Calculated properties

Q: What does B3LYP-D4/C-PCM with 12 explicit outer waters give for the TeO3²⁻ ion in water solution (S = 0 state in trigonal-pyramidal geometry)?
A: The mean bond length from Te to oxo is 1.904 Å, the mean number of hydrogen bonds donated to the outer waters is 0.0 and the mean number of hydrogen bonds accepted from the outer waters is 8.5.